DFT results

Q: What does r²SCAN give for monoclinic CaVF₇ (P2₁/m)?
A: The formation energy relative to the convex hull is 83 meV per atom, the cohesive energy (E_coh) is 4.73 eV/atom and the theoretical density is 3.44 g/cm3.

Q: What does r²SCAN+rVV10 give for trigonal KTlPaI₆ (P-31c)?
A: The formation energy relative to the convex hull is 54 meV per atom, the cohesive energy (E_coh) is 3.25 eV/atom, the theoretical density is 4.82 g/cm3 and the heat of formation with spin-orbit effects included is -1.127 eV/atom.